First-principles data

According to r2SCAN meta-GGA, an O atom (bonded to 2 In and 2 Ga; to 2 In and 1 Ga without the defect; 2.37 Å from the defect) at interstitial H (charge -1; as H on metal; nearest metals In at 1.8 Å, In at 1.9 Å, Ga at 2.8 Å, Ga at 3.0 Å and Ga at 3.7 Å) in amorphous In-Ga-O with In:Ga = 3:1 (remark: such values missed their lab check; a learned potential made the glass; usually not the lowest form at this charge) has a NQCC C_Q for ¹⁷O of -1.41 MHz and an asymmetry ηQ of the quadrupole coupling tensor of 0.50.
At the r2SCAN meta-GGA level, an O atom (bonded to 1 In, 1 Ga and 1 Zn; to 2 In and 1 Ga without the defect; 2.87 Å from the defect) at an O vacancy holding one H (charge -1; as H on metal; the missing O was bonded to 2 In and 1 Zn; nearest metals Zn at 1.8 Å, In at 2.3 Å, In at 2.3 Å, Ga at 3.2 Å and Ga at 3.7 Å) in low-density amorphous InGaZnO₄ (4.75 g/cm³) (remark: such values missed their lab check; a learned potential made the glass; metals trap two of the electrons, and in HSE06 such forms are almost never as stable as charge +1; the sign means little, as η is near 1) shows a NQCC C_Q for ¹⁷O of 5.02 MHz and an asymmetry ηQ of the quadrupole coupling tensor of 0.92.
According to LAK on r2SCAN geometries, an O atom (bonded to 2 Ga and 1 Zn; 2.61 Å from the defect) at interstitial H (charge +1; as a hydroxyl; nearest metals Ga at 2.5 Å, In at 2.7 Å, Ga at 2.8 Å, Zn at 2.8 Å and In at 2.9 Å) in amorphous In-Ga-Zn oxide (In:Ga:Zn = 2:2:1) (remark: such values missed their lab check; a learned potential made the glass) has a NQCC C_Q for ¹⁷O of 5.18 MHz.
According to r2SCAN meta-GGA, an O atom (bonded to 3 Ga at 1.84 to 1.95 Å) in amorphous Ga-Zn-O with Ga:Zn = 5:1 (pristine, quenched model 2) (remark: such values missed their lab check; a learned potential made the glass) has a NQCC C_Q for ¹⁷O of 4.29 MHz and an asymmetry ηQ of the quadrupole coupling tensor of 0.78.
According to HSE06 on r2SCAN geometries, an O atom (bonded to 1 In and 3 Zn at 1.88 to 2.22 Å) in amorphous In-Zn oxide (In:Zn = 1:5) (defect-free, quenched sample 1) (remark: such values missed their lab check; a learned potential made the glass) has a NQCC C_Q for ¹⁷O of 5.51 MHz.
At the HSE06 on r2SCAN geometries level, an O atom (bonded to 2 In and 2 Zn; 3.90 Å from the defect) at an O vacancy holding two H (charge 0; as two H on metals; the missing O was bonded to 1 In, 2 Ga and 1 Zn; nearest metals Zn at 1.9 Å, Ga at 2.0 Å, In at 2.2 Å, Ga at 3.0 Å and Ga at 3.2 Å) in a-In–Ga–Zn–O with cation ratio In:Ga:Zn = 1:2:1 (remark: such values missed their lab check; a learned potential made the glass; includes a lasting rearrangement of the glass) shows a NQCC C_Q for ¹⁷O of -1.81 MHz.
At the HSE06 on r2SCAN geometries level, an O atom (bonded to 3 In; 2.87 Å from the defect) at interstitial H (charge -1; as H on metal; nearest metals In at 1.9 Å, In at 2.2 Å, In at 2.5 Å, In at 3.4 Å and In at 3.6 Å) in a-In–Ga–Zn–O with cation ratio In:Ga:Zn = 10:1:1 (remark: such values missed their lab check; a learned potential made the glass; usually not the lowest form at this charge; includes a lasting rearrangement of the glass) shows a NQCC C_Q for ¹⁷O of 5.97 MHz.
At the LAK on r2SCAN geometries level, an O atom (bonded to 1 In and 2 Ga; 3.41 Å from the defect) at an O vacancy holding one H (charge -1; as H on metal; the missing O was bonded to 2 In and 2 Zn; nearest metals Zn at 2.0 Å, Zn at 2.1 Å, In at 2.1 Å, In at 2.3 Å and In at 3.7 Å) in a-In–Ga–Zn–O with cation ratio In:Ga:Zn = 5:1:6 (remark: such values missed their lab check; a learned potential made the glass; metals trap two of the electrons, and in HSE06 such forms are almost never as stable as charge +1; includes a lasting rearrangement of the glass) shows a NQCC C_Q for ¹⁷O of 5.48 MHz.
According to HSE06 on r2SCAN geometries, an O atom (bonded to 3 In and 1 Zn at 2.12 to 2.20 Å) in a-In–Ga–Zn–O with cation ratio In:Ga:Zn = 5:1:3 (pristine, quenched model 1) (remark: such values missed their lab check; a learned potential made the glass) has a NQCC C_Q for ¹⁷O of 3.03 MHz.
According to LAK on r2SCAN geometries, an O atom (bonded to 3 Ga; 3.02 Å from the defect) at interstitial H (charge -1; as H on metal; nearest metals Ga at 1.6 Å, Zn at 1.8 Å, Ga at 3.0 Å, Ga at 3.3 Å and Zn at 3.4 Å) in a-In–Ga–Zn–O with cation ratio In:Ga:Zn = 1:3:2 (remark: such values missed their lab check; a learned potential made the glass; usually not the lowest form at this charge) has a NQCC C_Q for ¹⁷O of 5.67 MHz.
At the HSE06 on r2SCAN geometries level, an O atom (bonded to 1 In, 1 Ga and 1 Zn; 3.28 Å from the defect) at an O vacancy holding two H (charge 0; as two H on metals; the missing O was bonded to 2 In and 1 Zn; nearest metals In at 2.0 Å, Zn at 2.3 Å, In at 2.4 Å, Ga at 2.8 Å and Ga at 3.4 Å) in a-In–Ga–Zn–O with cation ratio In:Ga:Zn = 3:2:1 (remark: such values missed their lab check; a learned potential made the glass) shows a NQCC C_Q for ¹⁷O of -5.45 MHz.
According to r2SCAN meta-GGA, an O atom (bonded to 1 In and 2 Ga; 3.37 Å from the defect) at an O vacancy (charge +2; the missing O was bonded to 4 Ga; nearest metals Ga at 2.2 Å, Ga at 2.2 Å, Ga at 2.5 Å, Ga at 2.7 Å and Ga at 3.5 Å) in amorphous In-Ga-O with In:Ga = 1:5 (remark: such values missed their lab check; a learned potential made the glass) has a NQCC C_Q for ¹⁷O of 7.01 MHz and an asymmetry ηQ of the quadrupole coupling tensor of 0.29.
According to LAK on r2SCAN geometries, an O atom (bonded to 3 In; 2.83 Å from the defect) at interstitial H (charge -1; as a hydroxyl; nearest metals In at 2.6 Å, Zn at 2.7 Å, In at 2.7 Å, In at 2.7 Å and In at 2.8 Å) in a-In–Ga–Zn–O with cation ratio In:Ga:Zn = 2:1:2 (remark: such values missed their lab check; a learned potential made the glass; it may ionize in a larger cell; metals trap two of the electrons, and in HSE06 such forms are almost never as stable as charge +1; includes a lasting rearrangement of the glass) has a NQCC C_Q for ¹⁷O of 4.09 MHz.
At the LAK on r2SCAN geometries level, an O atom (bonded to 2 Ga and 1 Zn; 2.69 Å from the defect) at an O vacancy holding two H (charge +2; as one H on metal and a hydroxyl; the missing O was bonded to 2 In and 2 Zn; nearest metals Zn at 1.8 Å, In at 2.1 Å, In at 2.4 Å, Zn at 3.0 Å and Ga at 3.4 Å) in a-In–Ga–Zn–O with cation ratio In:Ga:Zn = 1:1:2 (remark: such values missed their lab check; a learned potential made the glass) shows a NQCC C_Q for ¹⁷O of 3.82 MHz.
At the r2SCAN meta-GGA level, an O atom (bonded to 3 In; 2.92 Å from the defect) at an O vacancy holding one H (charge +1; as H on metal; the missing O was bonded to 3 In; nearest metals In at 1.6 Å, In at 2.2 Å, In at 2.4 Å, In at 3.1 Å and In at 3.8 Å) in amorphous In2O3 (remark: such values missed their lab check; a learned potential made the glass; includes a lasting rearrangement of the glass) shows a NQCC C_Q for ¹⁷O of 4.21 MHz and an asymmetry ηQ of the quadrupole coupling tensor of 0.13.
At the LAK on r2SCAN geometries level, an O atom (bonded to 1 In and 2 Zn; 1.65 Å from the defect) at interstitial H (charge +1; as a hydroxyl; nearest metals Zn at 2.2 Å, In at 2.5 Å, In at 2.5 Å, Zn at 2.7 Å and In at 2.8 Å) in amorphous In-Zn-O with In:Zn = 5:1 (remark: such values missed their lab check; a learned potential made the glass) shows a NQCC C_Q for ¹⁷O of -3.44 MHz.
According to LAK on r2SCAN geometries, an O atom (bonded to 2 In and 2 Zn at 1.96 to 2.26 Å) in amorphous In-Zn-O with In:Zn = 1:2 (pristine, quenched model 2) (remark: such values missed their lab check; a learned potential made the glass) has a NQCC C_Q for ¹⁷O of -2.93 MHz.
At the LAK on r2SCAN geometries level, an O atom (bonded to 3 In and 1 Ga at 1.85 to 2.38 Å) in amorphous In-Ga-Zn oxide (In:Ga:Zn = 3:1:2) (defect-free, quenched sample 6) (remark: such values missed their lab check; a learned potential made the glass) shows a NQCC C_Q for ¹⁷O of 2.78 MHz.
At the LAK on r2SCAN geometries level, an O atom (bonded to 3 Ga; 3.20 Å from the defect) at an O vacancy (charge +2; the missing O was bonded to 2 Ga; nearest metals Ga at 2.4 Å, Ga at 2.7 Å, Ga at 3.0 Å, Ga at 3.3 Å and Ga at 3.5 Å) in amorphous Ga₂O₃ (a-Ga₂O₃) (remark: such values missed their lab check; a learned potential made the glass) shows a NQCC C_Q for ¹⁷O of 4.31 MHz.
At the HSE06 on r2SCAN geometries level, an O atom (bonded to 2 Ga and 1 Zn at 1.84 to 1.91 Å) in amorphous Ga-Zn-O with Ga:Zn = 2:1 (pristine, quenched model 1) (remark: such values missed their lab check; a learned potential made the glass) shows a NQCC C_Q for ¹⁷O of 5.86 MHz.
At the HSE06 on r2SCAN geometries level, an O atom (bonded to 1 In and 3 Zn at 1.97 to 2.15 Å) in a-In–Ga–Zn–O with cation ratio In:Ga:Zn = 1:1:4 (pristine, quenched model 2) (remark: such values missed their lab check; a learned potential made the glass) shows a NQCC C_Q for ¹⁷O of 2.27 MHz.
According to HSE06 on r2SCAN geometries, an O atom (bonded to 3 In and 1 Zn; 2.63 Å from the defect) at an O vacancy (charge 0; the missing O was bonded to 4 In; nearest metals In at 1.9 Å, In at 2.1 Å, In at 2.2 Å, In at 2.4 Å and Zn at 3.5 Å) in amorphous In-Zn-O with In:Zn = 1:1 (remark: such values missed their lab check; a learned potential made the glass; it may ionize in a larger cell) has a NQCC C_Q for ¹⁷O of 2.72 MHz.
According to HSE06 on r2SCAN geometries, an O atom (bonded to 1 Ga and 2 Zn; 3.14 Å from the defect) at an O vacancy (charge 0; the missing O was bonded to 1 In, 2 Ga and 1 Zn; nearest metals Ga at 1.6 Å, Ga at 1.7 Å, Zn at 1.8 Å, In at 2.8 Å and Ga at 3.2 Å) in a-In–Ga–Zn–O with cation ratio In:Ga:Zn = 1:3:6 (remark: such values missed their lab check; a learned potential made the glass) has a NQCC C_Q for ¹⁷O of 5.58 MHz.
At the LAK on r2SCAN geometries level, an O atom (bonded to 2 In and 2 Zn; 2.70 Å from the defect) (the higher in coupling of 2 such) at interstitial H (charge -1; as a hydroxyl; nearest metals Zn at 2.2 Å, Zn at 2.3 Å, In at 2.5 Å, In at 2.6 Å and In at 2.6 Å) in amorphous In-Zn oxide (In:Zn = 1:3) (remark: such values missed their lab check; a learned potential made the glass; it may ionize in a larger cell; metals trap two of the electrons, and in HSE06 such forms are almost never as stable as charge +1; includes a lasting rearrangement of the glass) shows a NQCC C_Q for ¹⁷O of 3.96 MHz.